crystal, space group, system, theory, D(E) averaged from about 0.4 eV below to about 0.4 eV above EF [states/eV per atom]
NbTaY2Si2, "P-4m2, No. 115", "neutral Y self-interstitial (Y_i), 24-atom supercell", r²SCAN+D3(BJ)+SOC, 0.567
Mo4WNb3, "P4/mmm, No. 123", "Bi-for-W substitution (Bi_W), sublattice concentration 1/4", BLYP, 0.706